Task: estimate the SCAN result for SnSiO4 in Cmmm.
Answer: calculated E_gap 2.94 eV